Simulation summary

compound; space group; case; method; electron effective mass [mₑ]
La₂Hf₂O₅Se₂; I4/mmm; at 4 GPa; r2SCAN+rVV10; 0.56